Calculated properties

With HSE06, we obtain for the V_Au⁰ defect (site 2 of 3) in ZnAu4Sr2Ge3 [P-4m2] (30-atom cell) a density of states within about 0.4 eV of the Fermi level of 0.357 states/eV per atom.

Calculations on the O_N defect (site 3 of 5) in V3Nb5C3N5 [P3m1] (5% O) with PBEsol+U yield a density of states within about 0.4 eV of the Fermi level of 0.491 states/eV per atom.

With r2SCAN, we obtain for Pt substituting for Ag in LaYAg2 [Fm-3m] (1 in 16) a density of states within about 0.4 eV of the Fermi level of 0.804 states/eV per atom.

Calculations on SnNi2BaSb [P4/nmm] with HSE12 yield a density of states within about 0.4 eV of the Fermi level of 0.402 states/eV per atom.

Calculations on the Cu_Ir defect in Bi2IrSc4 [C2/c] (1 in 4) with LDA yield a density of states within about 0.4 eV of the Fermi level of 0.744 states/eV per atom.

Calculations on the Ag_Cu defect (6-fold site) in Cu5Sc [P6/mmm] (1 in 30) with TASK yield a density of states within about 0.4 eV of the Fermi level of 0.489 states/eV per atom.

Calculations on CdTa5S12 [P3] (far pair) with r2SCAN yield a density of states within about 0.4 eV of the Fermi level of 0.331 states/eV per atom.

With WC, we obtain for CrGeO4 [I41md] a density of states within about 0.4 eV of the Fermi level of 0.204 states/eV per atom, a spin polarisation near the Fermi level of 99.75 % and a largest spin moment on one atom of 1.828 μB.

With BLYP, we obtain for Au substituting for Sc in CrB-type ScSi [Cmcm] (1 in 14) a density of states within about 0.4 eV of the Fermi level of 0.547 states/eV per atom.

Calculations on the Mg_Sn⁰ defect in SnSc2Mg [P4/mmm] (32-atom cell) with HSE12s yield a density of states within about 0.4 eV of the Fermi level of 0.766 states/eV per atom.

Calculations on Pt substituting for Ti (site 2 of 2) in γ-Ti3O5 [C2/c] (1 in 12) with LDA yield a density of states within about 0.4 eV of the Fermi level of 0.488 states/eV per atom.

With HSE06, we obtain for the V_W⁰ defect in W4Ta [I4/m] (25-atom cell) a density of states within about 0.4 eV of the Fermi level of 0.412 states/eV per atom.

With PBEsol, we obtain for HfFe6Ge4Si2 [P6/mmm] (remark: doubtful) a density of states within about 0.4 eV of the Fermi level of 0.899 states/eV per atom and a largest spin moment on one atom of 1.382 μB.

With PBEsol, we obtain for Zn substituting for Al in YIrAl4Si2 [P4/mmm] (1 in 16) a density of states within about 0.4 eV of the Fermi level of 0.322 states/eV per atom.

With PBEsol, we obtain for the Tl_In defect (site 2 of 3) in In4AgPd3Ba2 [C222] (1 in 12) a density of states within about 0.4 eV of the Fermi level of 0.577 states/eV per atom.

With LDA, we obtain for the V_Sc⁰ defect (site 3 of 3) in Sc8C5 [C2/m] (26-atom cell) a density of states within about 0.4 eV of the Fermi level of 0.479 states/eV per atom.

With HSE06, we obtain for the V_Sn⁰ defect (site 2 of 4) in Sn5In3 [Pmmm] (32-atom cell) a density of states within about 0.4 eV of the Fermi level of 0.472 states/eV per atom.

Calculations on the Zn_Cu defect in Ga2Cu2Ag [P4/mbm] (1 in 12) with PBEsol yield a density of states within about 0.4 eV of the Fermi level of 0.224 states/eV per atom.

Calculations on Hf substituting for Nb (site 2 of 2) in PtTiNb2S8 [P3m1] (1 in 8) with r2SCAN yield a density of states within about 0.4 eV of the Fermi level of 0.336 states/eV per atom.

With r2SCAN, we obtain for the Cu_Pd defect (site 2 of 3) in AuPd4La2Sb3 [C222] (1 in 12) a density of states within about 0.4 eV of the Fermi level of 0.398 states/eV per atom.

Calculations on Zn2Pt7Ca3 [C2/m] with r2SCAN+D3(BJ)-ATM yield a density of states within about 0.4 eV of the Fermi level of 0.470 states/eV per atom.

With PBEsol, we obtain for the V_In⁰ defect (11-fold site) in In2Cu [I41/acd] (24-atom cell) a density of states within about 0.4 eV of the Fermi level of 0.339 states/eV per atom.

Calculations on Rh substituting for Sn (6-fold site) in Pt2Sn3 [P63/mmc] (16.7% Rh) with v2-sregTM yield a density of states within about 0.4 eV of the Fermi level of 0.483 states/eV per atom.

With vdW-DF, we obtain for TiMoSe2Te2 [C2/m] a density of states within about 0.4 eV of the Fermi level of 0.691 states/eV per atom.

With PBEsol, we obtain for Hf2Zr3TiIn2 [Fmmm] a density of states within about 0.4 eV of the Fermi level of 0.962 states/eV per atom and an energy of mixing from HfTi2In and HfZr2In in the P4/mmm structure of 12.99 meV/atom.

With HSE06, we obtain for the V_Sr⁰ defect in NiRh4Sr2Sb3 [P-4m2] (30-atom cell) a density of states within about 0.4 eV of the Fermi level of 0.489 states/eV per atom, a spin polarisation near the Fermi level of -6.59 % and a largest spin moment on one atom of 1.146 μB.

With HSEsol, we obtain for Pt3TeSSe4 [P3m1] a density of states within about 0.4 eV of the Fermi level of 0.161 states/eV per atom.

Calculations on Ni3N [P6322] with BEEF-vdW yield a density of states within about 0.4 eV of the Fermi level of 0.707 states/eV per atom.

Calculations on the Nb_Ta⁰ defect in ordered Ta0.5Nb0.5Mo3 [P4/mmm] (32-atom cell) with r2SCAN+SOC yield a density of states within about 0.4 eV of the Fermi level of 0.495 states/eV per atom.

With r2SCAN, we obtain for the Fe_Pt defect (site 1 of 3) in monoclinic Pt3Si (4.17% Fe) a density of states within about 0.4 eV of the Fermi level of 0.344 states/eV per atom, a spin polarisation near the Fermi level of -14.66 %, a net spin moment of the cell of 2.848 μB and a largest spin moment on one atom of 3.052 μB.

With LDA, we obtain for W substituting for V in Y2VIr3 [R-3m] (1 in 4) a density of states within about 0.4 eV of the Fermi level of 0.591 states/eV per atom.

With vdW-DF2, we obtain for the Sb_Si defect in NiSrSi2 [R-3m] (1 in 16) a density of states within about 0.4 eV of the Fermi level of 0.340 states/eV per atom.